Simulation summary

Formula & Symmetry & System & Method & Remark & Result \\
\hline
cubic ScCu5 & F-43m, cubic & point defect Ta_Sc, 1 in every 4 substituted & AM05 & doubtful: it includes the strain energy of another functional's geometry & substitution energy 1.5 eV \\
tetragonal SrPd4Bi2 & I4/mcm, tetragonal & point defect H_i (q = 0), supercell of 28 atoms & HSE12s & - & average DOS within approximately ±0.4 eV of the Fermi level 0.389 states/eV per atom \\
trigonal RhMn3Se8 & P-3m1, trigonal & - & rVV10 & - & c13 30.87 GPa; c33 49.21 GPa; c44 14.94 GPa; Γ-point frequency of the computational cell's topmost phonon branch 262.9 cm^-1; maximum site-projected spin moment 2.986 μB; ν (Hill average) 0.316 \\
In3S4 & Fd-3m & Ni substituting for In (4-fold site), 8.33% Ni & PBEsol & - & average DOS within approximately ±0.4 eV of the Fermi level 0.196 states/eV per atom \\
monoclinic Rh2AsBi & P2_1/c, monoclinic & - & BEEF-vdW & - & average DOS within approximately ±0.4 eV of the Fermi level 0.553 states/eV per atom \\
1T-NbS2 & - & point defect Pd_Nb, 1 in every 9 substituted & rVV10 & - & substitution energy 3.1 eV \\
orthorhombic Ni2InTe(010) & Pbcm, orthorhombic & slab thickness = 10.2 Å & PBEsol & - & WF 4.3 eV \\
Fr4RbBr5 & Immm & (100) surface, 5.1 Å film & PBEsol & - & E_vac − E_VBM 5.5 eV \\